DFT results

Formula & Space group & Case & Theory & net atomic charge of Be from Bader analysis, lowest-energy state [e] & Magnetic moment of Be in the lowest-energy state [Bohr magnetons] & Relaxation volume in the lowest-energy state [Å³] & Shortest Be–Si interatomic distance in the most stable configuration [Å] & Shortest Be–Ir interatomic distance in the most stable configuration [Å] \\
\hline
IrSi & Pnma & Be migration by the interstitial mechanism, axes b < a < c & r²SCAN & 1.63 & 0 & 6.6 & 2.19 & 2.37 \\